DFT results

hybrid DFT (HSE06) gives B2 RhAl ((001) plane strained biaxially by -0.75%) a calculated band-gap energy of 0.00 eV.

rev-vdW-DF2 predicts that Cl1 Cr1 S1 (Pmmn) has a unit-cell parameter a of 3.427 angstrom, a unit cell dimension b of 4.728 angstrom, a c of 7.320 angstrom, a theoretical density of 3.346 g/cc, a mean nearest-neighbor separation of 2.363 angstrom and a shortest Cl–neighbor distance in the first coordination shell of 2.360 angstrom.

hybrid DFT (HSE06) gives Cd2 N2 Ni3 Y3 (R-3m) (keeping the Y3Ni3Zn2N2 lattice) an electronic density of states near the Fermi level (within about 0.4 eV) of 0.283 states/eV per atom.

PET-OMat-S (machine-learned potential) predicts that ZnScPdNi (F-43m) has a lowest ω_opt(Γ) (< 0 if imaginary) of 113.0 cm^-1.

DFT (r2SCAN) predicts that Al1 Fe2 Nb1 (P4/mmm) has an electronic density of states near the Fermi level (within about 0.2 eV) of 0.464 states/eV per atom and an average Fermi velocity of 1.919 10⁵ m/s.

SCAN predicts that Be4 Ge1 Os1 (F-43m) (keeping the Be4FeGe lattice) has an electronic density of states near the Fermi level (within about 0.2 eV) of 0.132 states/eV per atom.

DFT-PBEsol predicts that Al2 As6 Ga1 In3 (C222) has a formation enthalpy of -0.28 eV atom⁻¹.

MS1 gives trigonal BaSi2 (P-3m1) a calculated band-gap energy of 0.00 eV. Experiment gives BaSi2 (orthorhombic BaSi2 type, Pnma) a band gap of 1.3 eV (300 K, indirect).